First-principles data

Crystal  Symmetry  Case  Functional  Remark  Result
HgBiAs  R3m  (112̄0) surface plane, 10.0 Å film  PET-OMAD-S (machine-learned potential)  -  γ_surf 0.32 J m⁻²
AgCuIn₂Te₄  I4̄2m  -  DFT-r2SCAN  -  B0 45 GPa
MoIrAl  Imma  -  PET-OMat-S (machine-learned potential)  without LO-TO splitting  top zone-centre optical mode 376 cm⁻¹
Pb₂SeTe  C2/m  (010) surface plane, 4.4 Å film  DFT-HSE06  -  E_vac − E_VBM 5.13 eV
KNa₂YBrCl₅  P1  -  DFT-PBEsol  -  atomic volume 28.4 Å³ per atom
BaIr₂Sn₂  -  (010) film, about 12 Å thick (on the ordered crystal's own axes), with Ge for the outermost Sn  SOGGA  -  DOS within ~0.2 eV of EF 0.463 states/eV per atom
NbNiSn  P63/mmc  -  optB88-vdW  -  DOS within ~0.4 eV of EF 0.892 states/eV per atom
Mg₃MnO₄  I4/mmm  (100) surface plane, 10.6 Å film  HSE12  not the ground state; doubtful: this k-mesh is coarse for a metal  electron affinity 1.34 eV
InSbSe  Cm  -  PET-OMat-S+D3(BJ) (machine-learned potential)  -  heat of formation -0.26 eV atom⁻¹
Co₃Si  Pmmn  (100) surface plane, 7.9 Å film  DFT (LDA)  doubtful: it includes the strain energy of another functional's geometry  γ_surf 2.99 J m⁻²
Sr₂CaPd₄In₃  C222  Ba_{Sr} center, 1 in 6  DFT-PBEsol  -  DOS within ~0.4 eV of EF 0.560 states/eV per atom
MgLa₂Y  C2/m  -  MACE-MPA-0 (machine-learned potential)  without LO-TO splitting  top zone-centre optical mode 197 cm⁻¹
delta-MoN  P63mc  Ag substituting for Mo (site 1 of 2), 1 in 16  WC  -  DOS within ~0.4 eV of EF 0.418 states/eV per atom
LaRhPdSbAs  P4/nmm  (100) surface plane, 13.4 Å film  r2SCAN+SOC  doubtful: it includes the strain energy of another functional's geometry  γ_surf 1.06 J m⁻²
Cu₂InAlS₄  Fmm2  -  SevenNet-0 (machine-learned potential)  -  atomic volume 20.1 Å³ per atom
CoNiAl₆  P6̄m2  Zn_{Al} center (next to 3 Ni), 4.17% Zn  DFT-r2SCAN  -  DOS within ~0.4 eV of EF 0.284 states/eV per atom
In₇GaSe₅S₃  Pm  sheet, 1 layer  rVV10  doubtful  E_vac − E_VBM 6.11 eV
Al₃Sb₂As  Cmcm  -  DFT-r2SCAN  -  average nearest-neighbor distance around Sb (CN = 6) 2.865 Å
Cs₂BiF₆  P3̄m1  -  DFT-r2SCAN  doubtful: the average over energy may be far from the value at the Fermi level itself, and can even change the other way  DOS within ~0.2 eV of EF 0.573 states/eV per atom
Mg₂PtGaO₆  R3  Ge_{Ga} center, 1 in 4  DFT-PBEsol  -  ΔE_sub -0.55 eV
Nb₂V₂C₃  C2/m  Cr_{V} center, 16.7% Cr  DFT-r2SCAN  -  DOS within ~0.4 eV of EF 0.484 states/eV per atom
Cs₃KTe₂Cl₈I₄  P4̄m2  -  SevenNet-l3i5 (machine-learned potential)  -  maximum phonon frequency at Γ (simulation cell) 240.0 cm⁻¹
Rh₃Cu  I4/mmm  V_{Cu} (q = 0) center, 32-atom cell, Cu-rich  vdW-DF3-opt1  doubtful: it includes the strain energy of another functional's geometry  formation energy 1.59 eV
TiSnPt2Se8  P3m1  Sb substituting for Sn, 1 in 4  HISS  -  DOS within ~0.4 eV of EF 0.109 states/eV per atom
In₅GaP₃As₃  Pmm2  Gaᵢ (q = 0) center, 24-atom cell  DFT (LDA)  -  theoretical highest occupied to lowest unoccupied eigenvalue gap 0.000 eV
W₂MoTe₆  P6̄m2  Cr_{Mo} center, 1 in 4  rVV10  -  ΔE_sub 0.69 eV
Sn₃GeO₈  Immm  (010) surface plane, 9.9 Å film  HSEsol  -  theoretical E_gap 1.94 eV
InGa₃  I4/mmm  -  v2-sregTM  -  DOS within ~0.2 eV of EF 0.377 states/eV per atom; mean Fermi speed 14.90 10⁵ m/s
Y₂RhAl₈  P4/mmm  Zn_{Al} center (site 3 of 3), 12.5% Zn  r2SCAN+D3(BJ)-ATM  -  DOS within ~0.4 eV of EF 0.274 states/eV per atom
BaZnOS  Pca21  -  DFT-PBEsol  -  theoretical min. direct gap 1.795 eV
GaAlPSb  Cm  (010) surface plane, 4.1 Å film  HISS  -  theoretical E_gap 2.49 eV
Ti₂Ru₃Ni₂Al₃  P4mm  (110) surface plane, 8.5 Å film  r2SCAN+rVV10  doubtful: it includes the strain energy of another functional's geometry  γ_surf 2.50 J m⁻²